When Pb5BeS3Se3 [P3m1, No. 156] is calculated with SCAN (remark: doubtful: it includes the strain energy of another functional's geometry), the E_form is -0.5 eV/atom.
We ran PET-OMat-S+D3(BJ) (machine-learned potential) on W2Mo2S5Te3 [P3m1, No. 156] and found that its E_form is -0.6 eV/atom.